First-principles data

crystal & system & functional & remark & result \\
\hline
uncovered monoclinic HfO2 (-111) & ligand transfer O* + TaF5 → O-TaF4* + F*, which hands F to a top Hf atom (originally bonded to 6 O), lateral cell area of 1.31 nm² & r²SCAN+rVV10 & - & Bader charge of the reacting O atom at the transition state -1.36 e; Bader charge of the reacting Hf atom at the transition state 2.75 e; Bader charge of the reacting Ta atom at the transition state 3.17 e; Bader charge of the reacting F atom at the transition state -0.72 e \\
amorphous Al2O3 surface bearing 7.2 OH groups per nm² & reaction O-H* + Si2Cl6 → O-Si(SiCl3)Cl2* + HCl (first ligand exchange; SiCl3 = trichlorosilyl), 1.11 nm² slab cell & r²SCAN+rVV10 & one patch of a glass that a learned potential made; other bonds change too & Bader charge of the reacting O atom at the transition state -1.57 e; Bader charge of the reacting H atom at the transition state 0.60 e; Bader charge of the reacting Si atom at the transition state 2.31 e; Bader charge of the reacting Cl atom at the transition state -0.67 e \\